Simulation summary

bixbyite In<sub>2</sub>O<sub>3</sub> (Ia-3), substitutional molybdenum on the indium site neighboring substitutional aluminum on the indium site (Mo<sub>In</sub>–Al<sub>In</sub>), charge +1, spin 1, on the In site with 6 O at a mean 2.18 Å and the In site with 6 O at a mean 2.19 Å, about C1 symmetry, nucleus: Mo with 6 O at 2.01 to 2.17 Å, part of the defect and with the most spin; DD-PBE0 on HSE06 geometries (remark: transition-metal guests' couplings missed their lab check; the orbital term is left out, and may be large); isotropic ⁹⁵Mo hyperfine coupling a: 85.5 MHz; molybdenum-95 axial hyperfine coupling b (A∥ = a + 2b): -10.4 MHz